Calculated properties

With r2SCAN, we obtain for PdTeSe [P21/m] a permittivity at 633 nm (ε1) of -11 and a permittivity at 633 nm (ε2) of 24.

With r2SCAN, we obtain for TiNb3 [P4/mmm] a permittivity at 633 nm (ε1) of -6.0 and a permittivity at 633 nm (ε2) of 13.

With r2SCAN, we obtain for rock-salt YS [Fm-3m] a permittivity at 633 nm (ε1) of -7.7 and a permittivity at 633 nm (ε2) of 1.6.

With r²SCAN+rVV10, we obtain for GaRuCa2 [R3m] a permittivity at 633 nm (ε1) of -7.3 and a permittivity at 633 nm (ε2) of 18.

Calculations on La3CSb [P63/mmc] with r²SCAN+rVV10 yield a permittivity at 633 nm (ε1) of 7.1 and a permittivity at 633 nm (ε2) of 10.

With r2SCAN, we obtain for IrOsGd2P2O2 [P-4m2] a permittivity at 633 nm (ε1) of 16 and a permittivity at 633 nm (ε2) of 9.3.

With r2SCAN, we obtain for Nb8Ge [Fmmm] a permittivity at 633 nm (ε1) of -7.9 and a permittivity at 633 nm (ε2) of 24.

Calculations on AgPtMg2Ba [I4mm] with r2SCAN yield a permittivity at 633 nm (ε1) of -11 and a permittivity at 633 nm (ε2) of 9.3.

Calculations on InNb4B2P [P-6m2] with r2SCAN yield a permittivity at 633 nm (ε1) of 8.5 and a permittivity at 633 nm (ε2) of 19.

With r2SCAN, we obtain for AuTiB [Cmcm] a permittivity at 633 nm (ε1) of 3.8 and a permittivity at 633 nm (ε2) of 21.

Calculations on La3NiCu3 [Imm2] with r2SCAN yield a permittivity at 633 nm (ε1) of -7.5 and a permittivity at 633 nm (ε2) of 17.

Calculations on SnAl2Sc5 [I4/mcm] with r2SCAN yield a permittivity at 633 nm (ε1) of -2.8 and a permittivity at 633 nm (ε2) of 13.

With r2SCAN, we obtain for Ga2Pt3Sb [Cmcm] a permittivity at 633 nm (ε1) of -7.1 and a permittivity at 633 nm (ε2) of 11.

With r2SCAN, we obtain for Ga6PuPa [P-6m2] a permittivity at 633 nm (ε1) of -1.1 and a permittivity at 633 nm (ε2) of 28.

Calculations on ZnRhMg3 [Pmmn] with r2SCAN yield a permittivity at 633 nm (ε1) of -10 and a permittivity at 633 nm (ε2) of 19.

With r2SCAN, we obtain for YMgSi2 [Pnma] a permittivity at 633 nm (ε1) of 5.7 and a permittivity at 633 nm (ε2) of 19.